ZrO$_{2}$ with an amorphous structure, one N2 molecule, at the TS, bottleneck of one cell, ring = 6 Zr + 6 O, d(bottleneck center–nearest atom) = 1.32 Å in the unperturbed host, guest–host d$_{min}$ = 2.09 Å for N···O; r2SCAN+rVV10 (remark: a learned potential made the glass; bonds of the glass change; for the intact gas, which may also react with the glass; a lower path may be missing); Bader charge of the molecule: -0.20 e; bond length in the molecule: 1.117 Å; largest displacement of an atom of the glass: 1.12 Å; strain energy of the glass: 3.78 eV
a-Si:H supercell of composition H$_{12}$Si$_{108}$ (hydrogen atomic fraction 10%), one H2 molecule, at one cell's bottleneck, in a ring of 7 Si atoms, centred 1.97 Å from the nearest atom of the undisturbed glass, closest contact H to Si 1.94 Å, at the transition state; r2SCAN+rVV10 (remark: a learned potential made the glass; for the intact gas, which may also react with the glass); Bader charge of the molecule: -0.17 e; bond length in the molecule: 0.781 Å; largest displacement of an atom of the glass: 0.17 Å; strain energy of the glass: 0.20 eV